1. sapphire (Al2O3), N_{O}–Ca_{Al}, charge +1, spin 1/2, about C1 symmetry, nucleus: Ca with 5 O at 2.09 to 2.50 Å and 1 N at 2.40 Å, part of the defect, 2.4 Å from the atom with the most spin: DD-PBE0 on HSE06 geometries (remark: this charge is never the stable one) quadrupole coupling constant e²qQ/h of ⁴³Ca -6.01 MHz, integrated spin magnetization in the atom's Voronoi volume -0.001 electrons
2. cubic Y2O3, F_{O}–Ca_{Y}, charge -1, spin 1/2, on the Y site with 6 O at a mean 2.28 Å, about C1 symmetry, nucleus: Ca with 5 O at 2.27 to 2.38 Å and 1 F at 2.30 Å, part of the defect, 4.24 Å from the atom with the most spin: HSE06 quadrupole coupling constant e²qQ/h of ⁴³Ca -4.08 MHz, EFG asymmetry parameter η 0.07, integrated spin magnetization in the atom's Voronoi volume 0.001 electrons, PAW-sphere s spin population of the atom 0.001 electrons
3. wurtzite GaN, Ca_{Ga}–Ca_{Ga}, charge -1, spin 1/2, about Cs symmetry, nucleus: Ca with 5 N at 2.20 to 2.93 Å, part of the defect, 2.29 Å from the atom with the most spin: r2SCAN on HSE06 geometries quadrupole coupling constant e²qQ/h of ⁴³Ca -3.95 MHz, integrated spin magnetization in the atom's Voronoi volume 0.010 electrons